Within r2SCAN, CoNiAs2 (space group P-3m1) is found to have a volume per atom of 13.8 Å³ per atom.
Al3Ga3Sb2As4 (space group Pm) (1 + 1 superlattice) was studied in PBE, where its average distance between Ga and its 4 nearest neighbours equals 2.565 Å and its average distance between Al and its 4 nearest neighbours equals 2.557 Å.